formula, symmetry, system, method, remark, result
intermetallic MgSc2Ni, P4/mmm, "(1 1 0) face, 9.0 Å film", PBEsol, -, specific surface energy 1.24 J m⁻²
cobalt chromium oxide CoCrO4, Cmcm, -, PBEsol, -, total magnetic moment per atom 0.11 Bohr magnetons per atom
intermetallic Nb2Au3, I4/mmm, "(1 1 0) face, 8.1 Å film", PBEsol, -, "near-Fermi-level density of states (DOS, window half-width ≈ 0.2 eV) 0.895 states/eV per atom"
strontium bismuth zirconium oxide SrBi2ZrO6, R3, "neutral antisite Bi on the Sr sublattice, 40-atom cell", HSE06, -, computed largest gap near E_F 1.561 eV; computed E_gap (HOMO-LUMO) 1.423 eV; net μ_spin per cell 1 μ_B; largest atomic spin magnetic moment 0.198 μ_B
intermetallic RuCoCu, P-3m1, "(10-10) face, 6.7 Å film", HSE12, "doubtful: the run may have ended in a false, metastable or unconverged electronic or spin state", "near-Fermi-level density of states (DOS, window half-width ≈ 0.2 eV) 0.309 states/eV per atom; electron spin polarization in an energy window around E_F -25.28 %"
CdAt2, R-3m, -, PBEsol, -, m_e* 0.12 m0
Cu2CdSiS3Se, Cm, -, PBEsol, -, lowest optical phonon frequency at Γ (imaginary shown as negative) 53.77 cm⁻¹
spinel ZnGa2O4, Fd-3m, "Co substituting for Zn, 1 in 4", PBEsol, doubtful, computed largest gap near E_F 0.933 eV
HfTiAg2, P4mm, "Mo substituting for Hf, 1 in 8", PET-MAD-S 1.6 (machine-learned potential), -, ΔE_sub 1.09 eV
In4Ga2SbP5, C2/m, -, rMS-RPBEl, -, computed E_gap 0.00 eV
Pb4CdSTe4, R-3m, -, PET-OMAD-S (machine-learned potential), without LO-TO splitting, highest phonon wavenumber at q = 0 (without LO–TO splitting) 177 cm⁻¹
intermetallic ZrPd2Zn2, -, "(100) slab, about 11 Å thick (on the ordered crystal's own axes), with Au for the outermost Pd", HSE06, -, "near-Fermi-level density of states (DOS, window half-width ≈ 0.2 eV) 0.530 states/eV per atom"
CrCoTe2Br2, P-1, -, PBEsol+DMFT, -, computed E_gap 0.27 eV
MnCu4S5, I-4, "(100) surface, 4.0 Å film", vdW-DF2, -, work function Φ 5.55 eV
CsLaTe2, R3m, "(11-20) surface, 7.0 Å film", HISS, -, computed E_gap 2.17 eV
ordered In0.5Al0.5As0.25Sb0.75, Pm, "neutral vacant In site (next to 4 Sb), 32-atom cell, from the pure elements", PBEsol, -, defect formation enthalpy ΔH_f 1.86 eV
ytterbium copper lead selenide YbCuPbSe3, Cmcm, -, HISS, -, "near-Fermi-level density of states (DOS, window half-width ≈ 0.4 eV) 0.575 states/eV per atom"
vanadium gold sulfide V2AuS4, Imm2, "neutral vacant S site (4-fold site), 35-atom cell", r2SCAN, doubtful, "near-Fermi-level density of states (DOS, window half-width ≈ 0.4 eV) 0.312 states/eV per atom; electron spin polarization in an energy window around E_F -23.96 %; net μ_spin per cell 4.926 μ_B; largest atomic spin magnetic moment 1.070 μ_B"
intermetallic Ca3Zn2Cd2, Immm, -, optB88-vdW, -, "near-Fermi-level density of states (DOS, window half-width ≈ 0.4 eV) 0.660 states/eV per atom; formation energy referenced to the Immm phases of Ca3Zn4 and Ca3Cd4 -2.620 meV/atom"
intermetallic Zr4GaCo, I422, -, r2SCAN, -, Debye temperature (elastic) 260.5 K
iron nitride Fe8N, -, "(101) slab, about 8 Å thick, with Al for the outermost Fe", r2SCAN, -, total magnetic moment per atom 2.00 Bohr magnetons per atom
Ta3NbN4O4, C2, -, LDA, doubtful: it includes the strain energy of another functional's geometry, formation energy referenced to the I41md phases of TaNO and NbNO 0.063 meV/atom
La4In2O, I4/mmm, -, HSE06, -, atomic volume 30.2 A^3/atom
niobium chromium telluride NbCrTe5, P21/m, "(0 1 0) face, 5.7 Å film", r2SCAN, -, specific surface energy 0.52 J m⁻²